DFT results

Mo(CH2CHCH2)(CO)(ads) on Mo(110); r2SCAN+rVV10//rev-vdW-DF2 (remark: the same calculation in rev-vdW-DF2 missed its lab check); formation energy relative to Mo(s), CH4(g), H2O(g) and H2(g): 2.85 eV
Ru(Me-amd)2 adsorbed on Ru(10-15), Me-amd: N,N'-dimethylacetamidinate; RPBE//rev-vdW-DF2 (remark: the same calculation in rev-vdW-DF2 missed its lab check); formation energy relative to Ru(s), CH4(g), NH3(g) and H2(g): 9.38 eV
N on O's site in amorphous InGaZnO4 of low density (4.75 g/cm³), at an O site originally bonded to Zn at 1.95 Å, Zn at 2.00 Å, Zn at 2.05 Å, In at 2.06 Å, Fermi level at the conduction band minimum, against ½N2 and ½O2; DD-PBE0 (remark: a learned potential made the glass; not checked against measurements, and a related check on crystals missed; a single hole may be bound too weakly; one site in one model); formation energy of the defect in the 0 charge state: 4.97 eV
Rh(acac)2 on Rh(111) precovered with 23.5 × 10¹⁴ B atoms/cm², 1.57 nm² cell, acac: acetylacetonate; RPBE//rev-vdW-DF2 (remark: the same calculation in rev-vdW-DF2 missed its lab check on clean surfaces; the surface itself rearranges; the layer rearranges into a higher form than its reference, and a lower one may exist; the layer has a lower arrangement that the search missed; the search may have missed a lower arrangement of the layer); formation energy relative to Rh(s), CH4(g), H2O(g) and H2(g): 11.98 eV
atomic H adsorbed on Ir(111) precovered with 16.5 Si per nm², 1.03 nm² cell; r2SCAN+rVV10//rev-vdW-DF2 (remark: the same calculation in rev-vdW-DF2 missed its lab check on clean surfaces; the layer has a lower arrangement that the search missed; the layer is metastable); formation energy relative to H2(g): -0.70 eV; E_ads − E_ads(clean surface), positive if weaker: -0.08 eV